Computed values

compound, space group, functional, energy of formation [eV/atom]
Na3LiMo2O8·6H2O, R3c, r2SCAN, -1.58
hexagonal Zr7Bi2, "P-62m, hexagonal", r2SCAN, -0.22
rhombohedral Tl4CeY3S8, "R-3m, rhombohedral", r2SCAN+rVV10, -1.72
tetragonal Ba5Sb2OSe, "P4/mmm, tetragonal", r2SCAN+rVV10, -1.89
rhombohedral PtAu3, "R-3m, rhombohedral", r2SCAN, 0.01
Ta8Nb3W2, P-1, r2SCAN, -0.04
orthorhombic V6Mo5Sb, "Immm, orthorhombic", r2SCAN, -0.13
NaNi2CoO6, C2/m, r2SCAN+U, -1.13
monoclinic LaFeIn, "C2/m, monoclinic", r2SCAN, -0.21
orthorhombic Ti3NiIr2In2Al, "Amm2, orthorhombic", r2SCAN, -0.67
CaMg2Pd2, P4/mbm, r2SCAN, -0.57
monoclinic Ba2ThPuO6, "C2/m, monoclinic", r2SCAN+U, -3.54